First-principles data

[r²SCAN+D4] SrZn3 (R-3m): density of states within about 0.2 eV of the Fermi level = 0.446 states/eV per atom, mean Fermi velocity = 7.099 10⁵ m/s
[r2SCAN] Cd4Hg2Se2Te3S (C2): hole mass (harmonic mean over directions) = 0.139 m_e, highest zone-centre vibration of the computed cell = 251.2 cm⁻¹, energy of mixing from Cd2HgSeTe2 and Cd2HgSeS2 in the Imm2 structure = 16.58 meV/atom
[HSE06] isoferroplatinum (FePt3), uniaxial [110] strain of +1.5% (remark: not the ground state): lowest optical phonon at the zone centre (negative if imaginary) = 106.7 cm⁻¹
[PET-OMat-S (machine-learned potential)] PtNi5 (P-6m2): formation energy = 0.06 eV/atom
[PBEsol] ZrVW (P4/nmm): volume = 16.7 Å³/atom
[PBEsol] LiMgRhH6 (F-43m): electron effective mass = 0.48 m_e
[r2SCAN] Li2AgIrCl6 (P-3m1): hole mass (harmonic mean over directions) = 2.144 m_e
[PBEsol] wurtz-kesterite copper zinc silicon sulfide, +1.5% equibiaxial strain in (001), other strain components zero (remark: without LO-TO splitting): highest zone-center phonon = 484 cm-1